crystal; case; functional; remark; isotropic ¹³⁹La hyperfine coupling a [MHz]; axial ¹³⁹La hyperfine coupling b (A∥ = a + 2b) [MHz]
A-type La2O3; N–Ge defect pair (NO–GeLa), charge +3, spin 1/2, on the O site with 4 La at a mean 2.39 Å, about C1 symmetry, nucleus: La with 7 O at 2.39 to 2.75 Å, 5.37 Å from the atom with the most spin; PBEsol on HSE06 geometries; the isotropic part lacks core polarization; 11.2; 3.69